Simulation summary

| compound | space group | case | method | electron affinity [eV] |
|---|---|---|---|---|
| (100)-oriented Cs$_{2}$TiBrICl$_{4}$ surface | I4mm, tetragonal | 14.8 Å thin film | DFT (LDA) | 5.04 |